{"formula": "W2TeO9", "sg": "No. 65", "case": "+1.5% shear strain between [100] and [001]", "xc": "HSE06@PBE", "theoretical band gap E_g [eV]": 2.2}
{"formula": "GeSi2N4", "sg": "No. 9", "case": "-3% uniaxial strain along [001], other dimensions held", "xc": "DFT (PBEsol)", "theoretical band gap E_g [eV]": 3.4}